DFT results

crystal, space group, system, functional, result
SnMgSe2, No. 186, uniaxially strained by +0.8% along [1-100], r2SCAN+rVV10, strain energy Es 0.181 meV atom⁻¹; stress along the uniaxial loading direction (positive for tension) 0.255 GPa
ordered Ga0.75Al0.25P, No. 115, -1.5% isotropic strain within the (001) plane, BEEF-vdW, strain energy Es 4.174 meV atom⁻¹; avg. in-plane stress (+ = tension) -2.093 GPa